{"compound": "Sc2CrRe3", "space_group": "R-3m", "method": "DFT (r2SCAN)", "DOS(EF) [per eV per atom]": 0.48}
{"compound": "SrRhGe2", "space_group": "Cmcm", "method": "DFT (r2SCAN)", "DOS(EF) [per eV per atom]": 0.45}
{"compound": "Ba3Pd3Ga", "space_group": "C2/m", "method": "DFT (r2SCAN)", "DOS(EF) [per eV per atom]": 0.42}
{"compound": "TaNi7Pt4", "space_group": "P-1", "method": "DFT (r2SCAN)", "DOS(EF) [per eV per atom]": 0.84}
{"compound": "Ca4Au5Si2", "space_group": "P2/m", "method": "DFT (r2SCAN)", "DOS(EF) [per eV per atom]": 0.38}
{"compound": "In2Ga4Sn3", "space_group": "C2/m", "method": "DFT (r2SCAN)", "DOS(EF) [per eV per atom]": 0.43}
{"compound": "NiPdAs", "space_group": "P-62m", "method": "DFT (r2SCAN)", "DOS(EF) [per eV per atom]": 0.62}
{"compound": "Sr2LaGaO", "space_group": "P4/mmm", "method": "r²SCAN+rVV10", "DOS(EF) [per eV per atom]": 0.20}